TPSS gives Sr2AsBr (space group R-3m) a formation enthalpy of -1.7 eV atom⁻¹.